{"compound": "Sn3Pt2Se10", "space_group": "P-3m1", "system": "same cell size and shape as Sn3Pt2S10", "method": "HSE06+D3(BJ)", "theoretical electronic band gap [eV]": 0.00}
{"compound": "Mn2PdNi6", "space_group": "C2/m", "method": "AM05", "magnetic moment per atom [μB per atom]": 1.16}